Computed values

Task: estimate the MACE-MPA-0 (machine-learned potential) result for La2OsFeSi4 in Pm.
Answer: volume 19 Å³ per atom

Task: estimate the PET-OMat-S (machine-learned potential) result for Mn3Fe3Ni4 in P4/mmm.
Answer: volume 11 Å³ per atom

Task: estimate the r2SCAN+D3(BJ)-ATM result for V2CGe in P63/mmc.
Answer: volume 12 Å³ per atom

Task: estimate the PET-OMat-S (machine-learned potential) result for WCu4Al3 in P4/mmm (remark: doubtful: it relaxed to a cell whose proportions differ from the given one's by over 8%).
Answer: volume 13 Å³ per atom

Task: estimate the r2SCAN+D3(BJ)-ATM result for ScAu2Zn in Fm-3m.
Answer: volume 17 Å³ per atom

Q: What does r2SCAN+SOC give for Y2Sc2AlN5 in C2/m?
A: The volume is 12 Å³ per atom.

Task: estimate the DFT (PBEsol) result for Ba2MnCrP4O14 in P1.
Answer: volume 13 Å³ per atom

Task: estimate the DFT (PBEsol) result for Ca3Mg2Ga4 in C2/m.
Answer: volume 23 Å³ per atom

Q: What does DFT (PBEsol) give for beta2-Na2ThF6?
A: The volume is 13 Å³ per atom.

Q: What does r2SCAN+SOC give for CuAg3Zn2Sn2S8 in P1?
A: The volume is 22 Å³ per atom.

Q: What does DFT (PBEsol) give for NbGaF6 in Fm-3m?
A: The volume is 23 Å³ per atom.

Q: What does hybrid DFT (HSE06) give for KPbF2Br in Cmcm?
A: The volume is 23 Å³ per atom.

Q: What does r2SCAN+D3(BJ) give for Bi2Sb4SeTe8 in Cm?
A: The volume is 33 Å³ per atom.

Q: What does SCAN give for RhPtAl2 in P4/mmm?
A: The volume is 13 Å³ per atom.

Q: What does AM05 give for Tl2HgBr4 in C2/m (remark: doubtful: it relaxed to a cell whose proportions differ from the given one's by over 8%)?
A: The volume is 34 Å³ per atom.

Q: What does hybrid DFT (HSE06) give for KBa2BiO5 in Immm?
A: The volume is 19 Å³ per atom.

Q: What does DFT (PBEsol) give for SrMgCuF8 in Cm?
A: The volume is 14 Å³ per atom.

Q: What does PET-MAD-S 1.6+D3(BJ) (machine-learned potential) give for CuInSnTe2Se2 in P1?
A: The volume is 29 Å³ per atom.

Task: estimate the PET-MAD-S 1.6 (machine-learned potential) result for Mg2Hg4SeS5 in P1.
Answer: volume 26 Å³ per atom

Task: estimate the DFT (r2SCAN) result for WRuNi2Si5 in C2.
Answer: volume 14 Å³ per atom

Q: What does PET-OMat-S (machine-learned potential) give for TaV2Ni6Zn3 in Cmmm?
A: The volume is 12 Å³ per atom.

Q: What does rev-vdW-DF2 give for H3SeBr in R3m (remark: doubtful: it relaxed to a cell whose proportions differ from the given one's by over 8%)?
A: The volume is 16 Å³ per atom.

Task: estimate the SevenNet-l3i5+D3(BJ) (machine-learned potential) result for ordered Ca3Sn0.5Ge0.5O in Pmma.
Answer: volume 21 Å³ per atom

Task: estimate the DFT (PBEsol) result for Pd2In3 in P-3m1.
Answer: volume 20 Å³ per atom